Computed values

gas-phase reaction Sn(OEt)4 → Sn(OH)(OEt)3 + C2H4 by CCSD(T)//PBE0-D3(BJ) (remark: not checked against measurements) => one-step activation enthalpy at 298 K 253.7 kJ mol⁻¹
gas-phase reaction Hf(CH3O)3Cp + cyclo[NHSiH2NHSiH2] → Hf(NHSiH2NHSiH2(cyclo[CHCHCHCHCH]))(CH3O)3, second reactant: a molecular model of a silazane ring of two Si; surface modeled: silicon nitride by PW6B95-D3(BJ)//ωB97X-D3(BJ) (remark: not checked against measurements; another of the model's groups binds in the highest saddle, which may lie too low; a structure keeps a stray imaginary mode) => enthalpy of activation at 298 K (singlet pathway, from separated reactants) 53.4 kJ mol⁻¹
gas-phase reaction Cu(hfac)2 + H2 → CuH(hfac) + Hhfac, hfac: hexafluoroacetylacetonato by ωB97M(2)//PBE0-D3(BJ) (remark: not checked against measurements; the saddle lies below the separated products; oxidative addition wasn't searched) => H<sub>TS</sub> − ΣH(separated reactants) at 298 K, one step 131.7 kJ mol⁻¹
gas-phase reaction ZrCl3(StBu) → ZrCl3(SH) + Me2C=CH2 by PBE0-D3(BJ) (remark: not checked against measurements) => one-step activation enthalpy at 298 K 153.6 kJ mol⁻¹, molar entropy of activation for one step at 298 K and 1 bar 21 J/(mol K)